| compound | system | method | remark | result |
|---|---|---|---|---|
| gadolinium-doped Hf<sub>0.5</sub>Zr<sub>0.5</sub>O<sub>2</sub> in the polar Pca2_1 phase, Gd on 6.25% of cation sites with compensating V_O on 1.56% of O sites | clamped to the polar phase's (001) plane at -3% biaxial strain, in its own lowest orientation, one quasi-random Hf15Zr15Gd2O63 cell | r2SCAN+rVV10 | - | mean Bader charge of Gd 2.19 e; mean Bader charge of Hf 2.72 e; mean Bader charge of Zr 2.68 e; mean Bader charge of O -1.35 e |
| tetragonal (P42/nmc) HfO2 with Gd on 6.25% of the cation sites, Si on 3.12% of the cation sites and compensating vacancies on 1.56% of the O sites | stress-free, one quasi-random Hf29Gd2SiO63 cell | r2SCAN+rVV10 | the tetragonal cell is distorted, and is tetragonal only on average | mean Bader charge of Gd 2.22 e; mean Bader charge of Hf 2.73 e; mean Bader charge of Si 3.29 e; mean Bader charge of O -1.38 e |
| tetragonal (P42/nmc) ZrO2 with Gd on 6.25% of the cation sites, Ce on 3.12% of the cation sites and compensating vacancies on 1.56% of the O sites | stress-free, one quasi-random Zr29Gd2CeO63 cell | r2SCAN+rVV10 | - | mean Bader charge of Gd 2.22 e; mean Bader charge of Zr 2.69 e; mean Bader charge of Ce 2.42 e; mean Bader charge of O -1.35 e |
| HfO<sub>2</sub> (polar orthorhombic, No. 29) doped with Gd and Nb on 6.25% and 6.25% of the cation sites respectively | stress-free, one quasi-random Hf28Gd2Nb2O64 cell | r2SCAN+rVV10 | - | mean Bader charge of Gd 2.21 e; mean Bader charge of Hf 2.73 e; mean Bader charge of Nb 2.88 e; mean Bader charge of O -1.35 e |
| antipolar orthorhombic (Pbca) HfO2 with Gd on 3.12% of the cation sites, Sc on 3.12% of the cation sites and compensating vacancies on 1.56% of the O sites | stress-free, one quasi-random Hf30GdScO63 cell | r2SCAN+rVV10 | - | mean Bader charge of Gd 2.21 e; mean Bader charge of Hf 2.73 e; mean Bader charge of Sc 2.14 e; mean Bader charge of O -1.37 e |
| P42/nmc ZrO<sub>2</sub> containing 3.12 cation% Gd, 3.12 cation% Sc and compensating vacancies on 1.56% of O sites | stress-free, one quasi-random Zr30GdScO63 cell | r2SCAN+rVV10 | - | mean Bader charge of Gd 2.22 e; mean Bader charge of Zr 2.70 e; mean Bader charge of Sc 2.12 e; mean Bader charge of O -1.35 e |
| monoclinic (P21/c) Hf<sub>0.5</sub>Zr<sub>0.5</sub>O<sub>2</sub> with Gd on 12.5% and Si on 6.25% of cation sites and compensating vacancies on 3.12% of O sites | stress-free, one quasi-random Hf13Zr13Gd4Si2O62 cell | r2SCAN+rVV10 | - | mean Bader charge of Gd 2.21 e; mean Bader charge of Hf 2.71 e; mean Bader charge of Zr 2.67 e; mean Bader charge of Si 3.30 e; mean Bader charge of O -1.38 e |
| tetragonal (P42/nmc) ZrO2 with Gd on 6.25% of the cation sites and Ta on 6.25% of the cation sites | stress-free, one quasi-random Zr28Gd2Ta2O64 cell | r2SCAN+rVV10 | - | mean Bader charge of Gd 2.23 e; mean Bader charge of Zr 2.70 e; mean Bader charge of Ta 3.00 e; mean Bader charge of O -1.34 e |